Simulation summary

We ran DFT (r2SCAN) on FeNi₂Rh [I4/mmm, No. 139] and found that its electric field gradient V_zz at Fe is 1.18 ×10²¹ V/m², its asymmetry parameter of the electric field gradient at Fe is 0.00, its electric field gradient V_zz at Ni is -1.97 ×10²¹ V/m², its asymmetry parameter of the electric field gradient at Ni is 0.00, its magnitude of C_Q(Ni) is 7.70 MHz and its highest pure quadrupole resonance frequency of nickel is 3.85 MHz.
We ran DFT (r2SCAN) on Al₂(CN₂)₃ [R3̄c, No. 167] and found that its electric field gradient V_zz at Al is -0.094 ×10²¹ V/m², its asymmetry parameter of the electric field gradient at Al is 0.00, its magnitude of C_Q(Al) is 0.334 MHz, its highest pure quadrupole resonance frequency of aluminum is 0.100 MHz, its electric field gradient V_zz at C is -4.30 ×10²¹ V/m² and its asymmetry parameter of the electric field gradient at C is 0.31.
We ran r²SCAN+rVV10 on Ba₂MnAlS₅ [Cmc2₁, No. 36] and found that its electric field gradient V_zz at Mn is 2.88 ×10²¹ V/m², its asymmetry parameter of the electric field gradient at Mn is 0.73, its magnitude of C_Q(Mn) is 23.0 MHz, its highest pure quadrupole resonance frequency of manganese is 6.37 MHz, its electric field gradient V_zz at Al is -1.65 ×10²¹ V/m² and its asymmetry parameter of the electric field gradient at Al is 0.03.
When Sr₂Au₆ZnSi [R3̄m, No. 166] is calculated with DFT (r2SCAN), the electric field gradient V_zz at Sr is -0.80 ×10²¹ V/m², the asymmetry parameter of the electric field gradient at Sr is 0.17, the magnitude of C_Q(Sr) is 5.86 MHz, the highest pure quadrupole resonance frequency of strontium is 0.975 MHz, the electric field gradient V_zz at Zn is -5.89 ×10²¹ V/m² and the asymmetry parameter of the electric field gradient at Zn is 0.01.
We ran DFT (r2SCAN) on Ca₇Ni₄Si₁₃ [P4/m, No. 83] and found that its electric field gradient V_zz at Ni is -3.53 ×10²¹ V/m², its asymmetry parameter of the electric field gradient at Ni is 0.32, its magnitude of C_Q(Ni) is 13.8 MHz and its highest pure quadrupole resonance frequency of nickel is 7.03 MHz.
We ran DFT (r2SCAN) on V2Mn [I4/mmm] and found that its electric field gradient V_zz at V is 0.77 ×10²¹ V/m², its asymmetry parameter of the electric field gradient at V is 0.00, its magnitude of C_Q(V) is 0.968 MHz, its highest pure quadrupole resonance frequency of vanadium is 0.207 MHz, its electric field gradient V_zz at Mn is -1.11 ×10²¹ V/m² and its asymmetry parameter of the electric field gradient at Mn is 0.00.
We ran DFT (r2SCAN) on Ti₄WIr₃ [I4/mmm, No. 139] and found that its electric field gradient V_zz at Ti is 0.20 ×10²¹ V/m², its asymmetry parameter of the electric field gradient at Ti is 0.09, its magnitude of C_Q(Ti) is 1.22 MHz, its highest pure quadrupole resonance frequency of titanium is 0.262 MHz, its electric field gradient V_zz at W is 1.02 ×10²¹ V/m² and its asymmetry parameter of the electric field gradient at W is 0.00.
We ran r²SCAN+rVV10 on InAlP₂S₈ [P222, No. 16] and found that its electric field gradient V_zz at In is -9.60 ×10²¹ V/m², its asymmetry parameter of the electric field gradient at In is 0.21, its magnitude of C_Q(In) is 179 MHz, its highest pure quadrupole resonance frequency of indium is 29.8 MHz, its electric field gradient V_zz at Al is -1.25 ×10²¹ V/m² and its asymmetry parameter of the electric field gradient at Al is 0.74.
We ran DFT (r2SCAN) on YRuAl₄ [Pmma, No. 51] and found that its electric field gradient V_zz at Y is 5.94 ×10²¹ V/m², its asymmetry parameter of the electric field gradient at Y is 0.83, its electric field gradient V_zz at Ru is -2.45 ×10²¹ V/m², its asymmetry parameter of the electric field gradient at Ru is 0.15, its magnitude of C_Q(Ru) is 27.2 MHz and its highest pure quadrupole resonance frequency of ruthenium is 8.14 MHz.
When BaMg₉Au₃ [C2/m, No. 12] is calculated with DFT (r2SCAN), the electric field gradient V_zz at Ba is 3.41 ×10²¹ V/m², the asymmetry parameter of the electric field gradient at Ba is 0.34, the magnitude of C_Q(Ba) is 19.4 MHz and the highest pure quadrupole resonance frequency of barium is 9.91 MHz.
We ran r²SCAN+U on MnInMoF₆ [P3̄1c, No. 163] and found that its electric field gradient V_zz at Mn is 2.44 ×10²¹ V/m², its asymmetry parameter of the electric field gradient at Mn is 0.00, its magnitude of C_Q(Mn) is 19.4 MHz, its highest pure quadrupole resonance frequency of manganese is 5.83 MHz, its electric field gradient V_zz at In is -1.79 ×10²¹ V/m² and its asymmetry parameter of the electric field gradient at In is 0.00.
When CsHfCl₁₄ [P1, No. 1] is calculated with r²SCAN+rVV10, the electric field gradient V_zz at Cs is -4.17 ×10²¹ V/m², the asymmetry parameter of the electric field gradient at Cs is 0.48, the magnitude of C_Q(Cs) is 0.346 MHz, the highest pure quadrupole resonance frequency of cesium is 0.072 MHz, the electric field gradient V_zz at Hf is 4.59 ×10²¹ V/m² and the asymmetry parameter of the electric field gradient at Hf is 0.88.